Simulation summary

bare AlN(10-10), gain peak (mostly the antisymmetric C-H stretch of CH3 bonded to N; the 2nd highest in wavenumber of 4 such) in the infrared difference spectrum (after less before, reacting groups only, field normal to the surface, 20 cm-1 line width) of the step Hf(NMe2)4 → Hf(NMe2)3* + NMe2*, 0.9 nm² cell by r2SCAN+rVV10 (remark: the product may have lower forms) -> harm. freq. 3017 cm-1
reaction Ti(CH3)2Cp2* + H* → Ti(CH3)2(Cp)* + CpH* on Si-terminated C49-TiSi2(021) (axes a < c < b) by optB88-vdW//rev-vdW-DF2 (remark: this method puts whole depositions too far uphill) -> ΔEr (each adsorbed species calculated separately) 0.03 eV
layered hexagonal (held flat) Al0.75Sc0.25N with C on 2.08% of the anion sites and O on 2.08% of the anion sites, stress-free, Al36Sc12CN46O SQS supercell, one configuration by r2SCAN+rVV10 (remark: the same calculation in HSE06 missed its lab check) -> calculated band gap (counting any defect levels) 1.86 eV
amorphous multicomponent oxide with In, Ga and Zn cations in a mole ratio of 2:3:1, O atom (bonded to 2 In and 2 Ga; to 1 In and 2 Ga without the defect; 3.79 Å from the defect) at an O vacancy holding one H (charge -1; as H on metal; the missing O was bonded to 1 In and 2 Ga; nearest metals Ga at 1.7 Å, In at 1.8 Å, Ga at 2.1 Å, Ga at 3.0 Å and Ga at 3.5 Å) by LAK on r2SCAN geometries (remark: such values missed their lab check; a learned potential made the glass; the structure isn't a minimum in HSE06; metals trap two of the electrons, and in HSE06 such forms are almost never as stable as charge +1; includes a lasting rearrangement of the glass) -> ¹⁷O C_Q 4.60 MHz
Bi substituting for Al at the Σ7 (321)[-111] symmetric tilt grain boundary in fcc Al, one Bi atom per 0.30 nm² of boundary, pulled along its normal at 0 K with the lateral lattice held, 52-site bicrystal 4.9 Å across at its narrowest with boundaries 14 Å apart, strain counted from the clean bicrystal's length, tension positive by r2SCAN (remark: a rearranged structure's, as it has already given way in part) -> tensile stress at 27% strain 5.4 GPa
bare Rh(111), band of the W-Cl stretch of Cl bonded to W (one mode per cell) at the reacting site after the step WCl5 → WCl4* + Cl*, 1.0 nm² cell by rev-vdW-DF2 (remark: the product may have lower forms) -> average length of the stretching bonds 2.291 Å
α-aluminium oxide [R-3c], Cl–La complex (ClO–LaAl), charge 0, spin 1/2, about C1 symmetry, nucleus: Al with 6 O at 1.80 to 2.03 Å, 4.9 Å from the atom with the most spin by PBEsol on HSE06 geometries (remark: this charge is never the stable one; the isotropic part lacks core polarization) -> a_iso(²⁷Al) 58.0 MHz, ²⁷Al dipolar hyperfine coupling b (A∥ = a_iso + 2b) 0.82 MHz
low-density a-InGaZnO4 (ρ = 5.53 g/cm³), Zn atom (neighbours O at 1.91, 1.96, 1.98 and 2.18 Å; nearest metal Ga at 2.78 Å; 3.26 Å from the defect) at an O vacancy (charge +2; the missing O was bonded to 1 In, 1 Ga and 2 Zn; nearest metals Zn at 1.5 Å, Ga at 2.3 Å, In at 2.4 Å, Ga at 3.2 Å and Zn at 3.3 Å) by r2SCAN ΔSCF (remark: not checked against measurements; a learned potential made the glass; without the cell's charged background, about 0.2 eV higher per unit of positive charge) -> core-electron binding energy shift ΔCEBE of Zn 2p from the Zn mean in the defect-free film -0.22 eV
GaN(10-10), with one NH2 on each top Ga and one H on each top N, after adsorbing 4.1 HCl per nm², removal of one surface atom as GaCl3(g), 0.99 nm² cell by rev-vdW-DF2//r2SCAN+rVV10 (remark: not checked against measurements; an upper bound) -> energy cost of removal at the easiest site found, with any ligands abstracted from the surface 4.52 eV
2H-MoSe2 [P63/mmc], Cu on Mo's site by DD-RSH-CAM (remark: this method missed its lab check on levels) -> E_ZPL (hole capture, initial charge -2) 1.03 eV, Franck–Condon shift for hole capture at charge -2 0.05 eV, peak emission energy Eem for hole capture at charge -2 (if radiative) 0.98 eV, PL band width W(300 K) for hole capture by the -2 state 0.12 eV
α-cristobalite SiO2(101) with 4.9 NH2 per nm², etch step (*O)3SiF + HF(g) + NH3(g) → (*O)2SiF2 + *OH + NH3(g) (HF breaking the Si-O back bond, with NH3 as the proton's relay), 1.63 nm² cell by HSE06-D3(BJ)//r2SCAN+rVV10 with a ωB97M-V cluster correction (remark: not checked against measurements; the surface is metastable, as it has a lower form) -> energy change on co-adsorbing the two unreacted molecules (negative means bound) -1.09 eV, ΔE (separated reactants → separated products) 0.09 eV, relative energy of the adsorbed product state (separated reactants = 0) -0.26 eV
hafnon (hafnium orthosilicate), La–H complex (La_{Hf}–H_{i}), charge 0, C1 symmetry, local vibrational mode: the 4th highest of 4, a bend or wag of H across its bond to O, in a phonon gap by r2SCAN (remark: its lab check passed, but had no case like this) -> harm. freq. 751 cm-1
W [Pm-3n], dissolved Pd by r2SCAN (remark: this method missed its lab check on differences between solutes) -> equilibrium Ea for diffusion via vacancies, from the ground-state site 6.76 eV
Si0.5Ge0.5(100) with Si–OH and Ge–H on each Si–Ge dimer, placed on alternate sides of the dimer row, reaction O-H* + AlMe3 → O-AlMe2* + CH4 (first ligand exchange), surface supercell of 1.22 nm² by r2SCAN+rVV10 (remark: one random arrangement of the alloy) -> length of the newly formed Al-O bond in the product 1.71 Å
amorphous multicomponent oxide with In, Ga and Zn cations in a mole ratio of 4:1:1, In atom (bonded to 6 O; 2.76 Å from the defect) at interstitial H (charge -1; as H on metal; nearest metals Ga at 1.6 Å, In at 2.8 Å, In at 3.1 Å, In at 3.3 Å and Ga at 3.3 Å) by r2SCAN (remark: such values missed their lab check, which had only other elements; a learned potential made the glass; usually not the lowest form at this charge) -> ¹¹⁵In quadrupolar coupling constant C_Q 169 MHz, η (EFG) 0.53
the reaction MoBr4* + H* → MoBr3* + HBr* on Mo(110) precovered with 10.7 H per nm², 1.12 nm² cell by optB88-vdW//rev-vdW-DF2 (remark: the same calculation in rev-vdW-DF2 missed its lab check on clean surfaces' barriers; it may split as it lands; the barrier may be too high, as the path starts above the reactants' lowest state; no saddle, and the path may rise further) -> barrier along the proposed path, relative to the separately adsorbed reactants 3.22 eV
(0001) face of wurtzite-structure ZnO after hydroxylation, carrying 5.6 OH bridges per nm², surface O atom (bonded to Zn, and to C of the adsorbate; accepting an H bond from O; 0.6 Å above the adsorbate-free surface's top heavy atom) beside intact adsorbed acetylacetone (enol), 0.92 nm⁻² coverage by r2SCAN ΔSCF on r2SCAN+rVV10 geometries (remark: the slab has an unscreened polarization field; at best metastable, as a reacted form is lower; a bond of the surface opens) -> final-state relaxation term in BE(O 1s) − BE(substrate O 1s) 1.01 eV
the reaction CH3C(C)CH2* → CH2C(C)CH2* + H* on Al-terminated D023-ZrAl3(110) by optB88-vdW//rev-vdW-DF2 (remark: not checked against measurements) -> ΔEr (each adsorbed species calculated separately) -0.01 eV
H adsorbed on clean Co(0001), coverage 1.6 nm⁻², reaction 1/2 H2(g) → H(surface), cell area 0.63 nm² by r2SCAN+rVV10 (remark: this method missed its lab check) -> average ΔE of reaction over the coverage range from zero to the present coverage -0.63 eV
amorphous In-Ga-Zn oxide (In:Ga:Zn = 1:2:1), In atom (neighbours O at 2.13, 2.15, 2.17, 2.24, 2.31, 2.37 and 2.59 Å; nearest metal Ga at 3.00 Å), defect-free, quenched sample 5 by LAK ΔSCF on r2SCAN geometries (remark: not checked against measurements; a learned potential made the glass) -> core-electron binding energy shift ΔCEBE of In 3d from the In mean in the defect-free film -0.11 eV
tungsten disilicide [I4/mmm], Rh impurity, Δμi ≤ 0 and vacancy E_f ≥ 0 as the only bounds on the rich limits, no limits from other compounds by r2SCAN (remark: not checked against measurements; may not be converged with the cell's size; this route is in doubt) -> equilibrium activation energy for diffusion by the interstitial mechanism, relative to its most stable site (W-rich limit) 6.52 eV, equilibrium activation energy for diffusion by the interstitial mechanism, relative to its most stable site (Si-rich limit) 7.46 eV
MFM capacitor at V = 0 (film: Pca21 ZrO2 (001), both electrodes: Pt (110)), 8 cation planes thick, fcc Pt strained to fit the film, abrupt single-domain model, polarization counted from cubic fluorite, polarized from bottom to top, with one O moved from the film's outermost layer into the electrode at the bottom interface, one per 80 Å², neutral cell by LDA on r2SCAN+rVV10 geometries (remark: the same calculation in r2SCAN+rVV10 missed its lab check; the electrode is strained by up to 5.3%; an electrode reconstructed; the defect may be spread over several sites) -> film-to-electrode O transfer energy ΔE 3.21 eV
gas-phase ligand-exchange reaction Ni(CH3)Cl + Al(CH3)3 → Ni(CH3)2 + Al(CH3)2Cl by transition-state theory with Eckart tunneling on ωB97M-V//ωB97X-D3(BJ) (remark: not checked against measurements; overstated, as the saddle lies below the reactants) -> log10 P_rxn (per collision, T = 100 °C, high-pressure limit) -1.1, log10 P_rxn (per collision, T = 200 °C, high-pressure limit) -1.9, log10 P_rxn (per collision, T = 300 °C, high-pressure limit) -2.4, log10 P_rxn (per collision, T = 400 °C, high-pressure limit) -2.7
clean tantalum (110) surface, ordered monolayer of the carboxylic acid C12H24O2 (R-COOH → RCOO* + ½ H2, R = undecyl) by rev-vdW-DF2 (remark: this kind of calculation missed its lab check; at one density or more, a carboxylate has bent over, and binds through its carbon too) -> optimal packing density among 3.72, 4.35 and 5.21 (lowest energy per molecule) 3.72 molecules/nm²
a single Ga adatom on monolayer 1T-ZrS2 by HSE06//r2SCAN+rVV10 (remark: the same calculation in r2SCAN+rVV10 missed its lab check on barriers; the program warned about an electronic state; may depend on the cell and k-mesh) -> lowest-barrier direction's hop activation energy 0.127 eV
dissociation of adsorbed Al(C2H5)2Cl into Al(C2H5)2* and Cl* on Al-terminated Ni2Al3(10-11) by optB88-vdW//rev-vdW-DF2 (remark: this method puts whole depositions too far uphill) -> ΔEr (each adsorbed species calculated separately) -0.05 eV
(001)-oriented ferroelectric KNbO3 film (P4mm) sandwiched between short-circuited VN(001) electrodes, 16 cation planes thick, ending in NbO2 below and KO above, rock-salt VN strained to fit the film, started as one domain, polarized toward the top interface, polarity named as it started, planes counted from the interface that the polarization points away from by r2SCAN+rVV10 (remark: not checked against measurements; the film split into two opposed domains, so its polarization and field are only means) -> N(EF) in cation plane 7 0.91 per eV per cation, N(EF) in cation plane 8 0.013 per eV per cation, N(EF) in cation plane 9 1.0 per eV per cation, N(EF) in cation plane 10 0.011 per eV per cation, N(EF) in cation plane 11 0.73 per eV per cation, N(EF) in cation plane 12 0.0082 per eV per cation
amorphous In-Ga-Zn oxide (In:Ga:Zn = 2:1:1), O atom (bonded to 2 In and 2 Zn; 3.71 Å from the defect) at two interstitial H from a split H2 (charge 0; as one H on metal and a hydroxyl; the metals nearest to either H are In at 1.7 Å, Zn at 2.5 Å, Ga at 2.6 Å, In at 2.6 Å and Ga at 3.0 Å) by r2SCAN (remark: not checked against measurements; a learned potential made the glass; the structure isn't a minimum in HSE06; with the core hole its sign may differ) -> O 1s XPS binding energy shift (initial-state approximation) referenced to the mean of all O sites in the defect-free film -0.32 eV, change in the atom's initial-state O 1s binding energy on introducing the defect -0.10 eV
a free-standing (111) film of 6 cation layers cut from polar orthorhombic (Pca21) ZrO2, polar axis c, with 1 × (OH⁻ added on the positive face and H⁺ added on the negative face), doped with 2 Al for Zr and 1 O vacancy per 46 Å² cell, dopants in the outermost cation layer at the polarization's positive face by LDA on r2SCAN+rVV10 geometries (remark: the same calculation in r2SCAN+rVV10 missed its lab check; includes a lasting rearrangement of the host) -> dopant site energy relative to the mid-film position (negative = more stable) -0.777 eV per Al
H_i point defect near the interface of a-Al2O3 on a-SiO2, site in a-Al2O3 at 1.5 Å from interface no. 1, bound to 1 O in the +1 state and to 2 Al in the -1 state by r2SCAN (remark: one site in one model; the H stays a proton, with its electrons on the stack's own atoms; its depth differs with its charge; the same calculation in HSE06 missed its lab check) -> Hubbard U of the defect level, U_eff, with q = 0 as the middle charge state -3.02 eV
reaction Ru(CO)5* + O* → Ru(CO)4* + CO2* on the Ru(0001) surface by harmonic transition-state theory on RPBE//rev-vdW-DF2 (remark: a ligand is bound by another atom than usual; the barrier may be far too high, as the path may not begin at the reactant's lowest pose; the path's real top is probably higher; only an estimate, as no saddle converged) -> log10 of the forward reaction rate per site in s⁻¹ at unit coverages and 200 °C -1.4, log10 of the forward reaction rate per site in s⁻¹ at unit coverages and 300 °C 0.9, log10 of the forward reaction rate per site in s⁻¹ at unit coverages and 400 °C 2.6, common logarithm of the rate constant of the back reaction in s⁻¹ per site, at 300 °C and unit coverages 10.3
boron phosphide [F-43m], mode I cleavage on (111), cleaved between atomic layers 1.96 Å apart, one surface B-terminated and the other P-terminated by r2SCAN (remark: on a k-mesh that may miss the band edges) -> calculated energy gap Eg with the separation across the cleavage plane rigidly increased by 1.05 Å 0.84 eV, calculated energy gap Eg with the separation across the cleavage plane rigidly increased by 1.4 Å 0.32 eV, calculated energy gap Eg with the separation across the cleavage plane rigidly increased by 1.9 Å 0.00 eV, calculated energy gap Eg with the separation across the cleavage plane rigidly increased by 2.6 Å 0.00 eV, calculated energy gap Eg with the separation across the cleavage plane rigidly increased by 3.6 Å 0.00 eV